Computed values

compound	case	theory	remark	result
Cu_4 on clean TiC(100)	lowest-lying isomer found, unreacted with the support	RPBE	the same calculation in r2SCAN+rVV10 missed its lab check	average adatom–adatom binding energy per atom of the cluster, isolated-adatom reference (positive = attractive) 0.61 eV; detachment energy of one atom to an isolated adatom 0.87 eV; formation energy per atom relative to the bulk metal 0.63 eV; per-atom atomisation energy of the adsorbed cluster into gas-phase atoms, leaving the clean slab 2.41 eV; energy cost of dividing into two surface-bound clusters with 2 and 2 atoms 1.22 eV
a 6-atom Ru cluster on Ru(0001)	lowest form found, unreacted with the surface	GGA-PBEsol	the same calculation in r2SCAN+rVV10 missed its lab check	average adatom–adatom binding energy per atom of the cluster, isolated-adatom reference (positive = attractive) 0.65 eV; detachment energy of one atom to an isolated adatom 1.04 eV; formation energy per atom relative to the bulk metal 0.87 eV; per-atom atomisation energy of the adsorbed cluster into gas-phase atoms, leaving the clean slab 6.89 eV; energy cost of dividing into two surface-bound clusters with 3 and 3 atoms 1.44 eV
Ta_2 on clean TaC(100)	lowest-lying isomer found, unreacted with the support	r²SCAN+rVV10	this method missed its lab check	average adatom–adatom binding energy per atom of the cluster, isolated-adatom reference (positive = attractive) 0.93 eV; detachment energy of one atom to an isolated adatom 1.87 eV; formation energy per atom relative to the bulk metal 2.14 eV; per-atom atomisation energy of the adsorbed cluster into gas-phase atoms, leaving the clean slab 6.16 eV
Zn_6/α-Al2O3(0001) (clean surface)	lowest-lying isomer found, unreacted with the support	GGA-PBEsol	the same calculation in r2SCAN+rVV10 missed its lab check; the flat form isn't level	average adatom–adatom binding energy per atom of the cluster, isolated-adatom reference (positive = attractive) 0.71 eV; detachment energy of one atom to an isolated adatom 1.46 eV; formation energy per atom relative to the bulk metal 0.58 eV; per-atom atomisation energy of the adsorbed cluster into gas-phase atoms, leaving the clean slab 1.00 eV; energy cost of dividing into two surface-bound clusters with 4 and 2 atoms 1.99 eV; energy cost of dividing into two surface-bound clusters with 3 and 3 atoms 2.31 eV
2-atom Au cluster adsorbed on H-passivated Si(100)-2×1, one H bonded to every dimer atom	lowest-energy motif found, surface reactions not excluded	GGA-PBEsol	the same calculation in r2SCAN+rVV10 missed its lab check; it reacts with the surface, and a lower structure may well be missing	average adatom–adatom binding energy per atom of the cluster, isolated-adatom reference (positive = attractive) 0.59 eV; formation energy per atom relative to the bulk metal 0.84 eV; per-atom atomisation energy of the adsorbed cluster into gas-phase atoms, leaving the clean slab 2.89 eV
a 3-atom Ru cluster on TiN(111), with a full layer of F in the places of the next N	lowest form found, including any reaction with the surface	RPBE	the same calculation in r2SCAN+rVV10 missed its lab check; it reacts with the surface, and a lower structure may well be missing; an idealized termination	average adatom–adatom binding energy per atom of the cluster, isolated-adatom reference (positive = attractive) 1.50 eV; formation energy per atom relative to the bulk metal 2.55 eV; per-atom atomisation energy of the adsorbed cluster into gas-phase atoms, leaving the clean slab 3.43 eV
a 3-atom Sb cluster on monolayer WS2	lowest form found, unreacted with the surface	GGA-PBEsol	the same calculation in r2SCAN+rVV10 missed its lab check; a much lower form may have been missed	average adatom–adatom binding energy per atom of the cluster, isolated-adatom reference (positive = attractive) 1.96 eV; detachment energy of one atom to an isolated adatom 2.63 eV; per-atom atomisation energy of the adsorbed cluster into gas-phase atoms, leaving the clean slab 2.15 eV
Mo_5/β-Si3N4(10-10) with surface NH2 and NH densities of 4.5 and 4.5 nm⁻², respectively	lowest-lying isomer found, unreacted with the support	GGA-PBEsol	the same calculation in r2SCAN+rVV10 missed its lab check; may include a change of the surface itself; rests on an intact structure that is metastable against reacting with the surface	average adatom–adatom binding energy per atom of the cluster, isolated-adatom reference (positive = attractive) 3.56 eV; detachment energy of one atom to an isolated adatom 4.54 eV
Rh_n (n = 3) on O-precovered W(110) (½ ML O in threefold hollows, 2×1 periodicity)	lowest-energy motif found, surface reactions not excluded	GGA-PBEsol	the same calculation in r2SCAN+rVV10 missed its lab check; it reacts with the surface, and a lower structure may well be missing	average adatom–adatom binding energy per atom of the cluster, isolated-adatom reference (positive = attractive) 0.62 eV; formation energy per atom relative to the bulk metal 0.14 eV; per-atom atomisation energy of the adsorbed cluster into gas-phase atoms, leaving the clean slab 6.54 eV
tungsten cluster (2 atoms) on SiO2 (α-cristobalite, (101) surface, 4.9 NH2 per nm²)	lowest-lying isomer found, unreacted with the support	GGA-PBEsol	the same calculation in r2SCAN+rVV10 missed its lab check; may include a change of the surface itself; rests on an intact structure that is metastable against reacting with the surface; the surface is metastable, as it has a lower form; the flat form isn't level	average adatom–adatom binding energy per atom of the cluster, isolated-adatom reference (positive = attractive) 2.46 eV; detachment energy of one atom to an isolated adatom 4.93 eV
Ir_2 on one layer of hexagonal BN (h-BN)	lowest-lying isomer found, unreacted with the support	HSE06+D3(BJ)//r²SCAN+rVV10	the same calculation in r2SCAN+rVV10 missed its lab check	average adatom–adatom binding energy per atom of the cluster, isolated-adatom reference (positive = attractive) 1.54 eV; detachment energy of one atom to an isolated adatom 3.08 eV; per-atom atomisation energy of the adsorbed cluster into gas-phase atoms, leaving the clean slab 2.32 eV
Ni_2 on clean GaN(10-10)	lowest-lying isomer found, unreacted with the support	rev-vdW-DF2	the same calculation in r2SCAN+rVV10 missed its lab check	average adatom–adatom binding energy per atom of the cluster, isolated-adatom reference (positive = attractive) 0.47 eV; detachment energy of one atom to an isolated adatom 0.94 eV; formation energy per atom relative to the bulk metal 1.38 eV
Sn_4 cluster on monolayer MoS2	lowest-lying isomer found, unreacted with the support	r²SCAN+rVV10	this method missed its lab check	average adatom–adatom binding energy per atom of the cluster, isolated-adatom reference (positive = attractive) 1.33 eV; detachment energy of one atom to an isolated adatom 1.96 eV; per-atom atomisation energy of the adsorbed cluster into gas-phase atoms, leaving the clean slab 2.52 eV; energy cost of dividing into two surface-bound clusters with 2 and 2 atoms 2.24 eV
2-atom Al cluster on the bare m-HfO2(-111) surface	lowest-lying isomer found, unreacted with the support	rev-vdW-DF2	the same calculation in r2SCAN+rVV10 missed its lab check; rests on an intact structure that is metastable against reacting with the surface	average adatom–adatom binding energy per atom of the cluster, isolated-adatom reference (positive = attractive) 0.08 eV; detachment energy of one atom to an isolated adatom 0.17 eV
Pd4 cluster on Mo(110)	lowest-lying isomer found, unreacted with the support	r²SCAN+rVV10	this method missed its lab check	average adatom–adatom binding energy per atom of the cluster, isolated-adatom reference (positive = attractive) 0.12 eV; detachment energy of one atom to an isolated adatom 0.19 eV; per-atom atomisation energy of the adsorbed cluster into gas-phase atoms, leaving the clean slab 4.93 eV; energy cost of dividing into two surface-bound clusters with 2 and 2 atoms 0.27 eV
Mo5 cluster on Cu(111)	lowest-lying isomer found, unreacted with the support	RPBE	the same calculation in r2SCAN+rVV10 missed its lab check	average adatom–adatom binding energy per atom of the cluster, isolated-adatom reference (positive = attractive) 1.72 eV; detachment energy of one atom to an isolated adatom 1.70 eV; formation energy per atom relative to the bulk metal 1.90 eV; per-atom atomisation energy of the adsorbed cluster into gas-phase atoms, leaving the clean slab 3.75 eV; energy cost of dividing into two surface-bound clusters with 3 and 2 atoms 1.10 eV
Ir4 cluster on Ta(110)	lowest-lying isomer found, unreacted with the support	r²SCAN+rVV10	this method missed its lab check	average adatom–adatom binding energy per atom of the cluster, isolated-adatom reference (positive = attractive) -0.14 eV; detachment energy of one atom to an isolated adatom -0.06 eV; formation energy per atom relative to the bulk metal -0.72 eV; per-atom atomisation energy of the adsorbed cluster into gas-phase atoms, leaving the clean slab 8.29 eV; energy cost of dividing into two surface-bound clusters with 2 and 2 atoms 0.17 eV
W_6 on clean AlN(10-10)	lowest-lying isomer found, unreacted with the support	rev-vdW-DF2	the same calculation in r2SCAN+rVV10 missed its lab check; a larger cell may hold a lower, longer shape; the flat form isn't level	average adatom–adatom binding energy per atom of the cluster, isolated-adatom reference (positive = attractive) 2.61 eV; detachment energy of one atom to an isolated adatom 3.40 eV; formation energy per atom relative to the bulk metal 2.38 eV; per-atom atomisation energy of the adsorbed cluster into gas-phase atoms, leaving the clean slab 6.36 eV; energy cost of dividing into two surface-bound clusters with 4 and 2 atoms 3.73 eV; energy cost of dividing into two surface-bound clusters with 3 and 3 atoms 3.50 eV
a 6-atom Sn cluster on bare cubic TaN(100), distorted	lowest form found, unreacted with the surface	GGA-PBEsol	the same calculation in r2SCAN+rVV10 missed its lab check; a soft, vacancy-free slab, unlike the real crystal	average adatom–adatom binding energy per atom of the cluster, isolated-adatom reference (positive = attractive) 0.05 eV; detachment energy of one atom to an isolated adatom 0.14 eV; energy cost of dividing into two surface-bound clusters with 4 and 2 atoms 0.08 eV; energy cost of dividing into two surface-bound clusters with 3 and 3 atoms 0.15 eV
Re_6 cluster on monolayer WSe2	lowest-lying isomer found, unreacted with the support	GGA-PBEsol	the same calculation in r2SCAN+rVV10 missed its lab check; rests on an intact structure that is metastable against reacting with the surface	average adatom–adatom binding energy per atom of the cluster, isolated-adatom reference (positive = attractive) 3.91 eV; detachment energy of one atom to an isolated adatom 5.71 eV; energy cost of dividing into two surface-bound clusters with 4 and 2 atoms 6.92 eV; energy cost of dividing into two surface-bound clusters with 3 and 3 atoms 7.48 eV
Al_2 on clean MgO(100)	lowest-lying isomer found, unreacted with the support	rev-vdW-DF2	the same calculation in r2SCAN+rVV10 missed its lab check	average adatom–adatom binding energy per atom of the cluster, isolated-adatom reference (positive = attractive) 0.60 eV; detachment energy of one atom to an isolated adatom 1.20 eV; formation energy per atom relative to the bulk metal 1.50 eV; per-atom atomisation energy of the adsorbed cluster into gas-phase atoms, leaving the clean slab 1.84 eV
Cu6 cluster on Co(0001)	lowest-lying isomer found, unreacted with the support	RPBE	the same calculation in r2SCAN+rVV10 missed its lab check	average adatom–adatom binding energy per atom of the cluster, isolated-adatom reference (positive = attractive) 0.30 eV; detachment energy of one atom to an isolated adatom 0.48 eV; formation energy per atom relative to the bulk metal 0.22 eV; per-atom atomisation energy of the adsorbed cluster into gas-phase atoms, leaving the clean slab 2.82 eV; energy cost of dividing into two surface-bound clusters with 4 and 2 atoms 0.77 eV; energy cost of dividing into two surface-bound clusters with 3 and 3 atoms 0.78 eV
Cu_6/ZnO(10-10) (wurtzite, bare surface)	lowest-lying isomer found, unreacted with the support	HSE06+D3(BJ)//r²SCAN+rVV10	the same calculation in r2SCAN+rVV10 missed its lab check	average adatom–adatom binding energy per atom of the cluster, isolated-adatom reference (positive = attractive) 0.88 eV; per-atom atomisation energy of the adsorbed cluster into gas-phase atoms, leaving the clean slab 2.55 eV; energy cost of dividing into two surface-bound clusters with 4 and 2 atoms 0.98 eV
Cu_5 cluster on monolayer MoSe2	lowest-lying isomer found, unreacted with the support	r²SCAN+rVV10	this method missed its lab check	average adatom–adatom binding energy per atom of the cluster, isolated-adatom reference (positive = attractive) 0.82 eV; detachment energy of one atom to an isolated adatom 1.30 eV; formation energy per atom relative to the bulk metal 1.70 eV; per-atom atomisation energy of the adsorbed cluster into gas-phase atoms, leaving the clean slab 2.44 eV; energy cost of dividing into two surface-bound clusters with 3 and 2 atoms 1.81 eV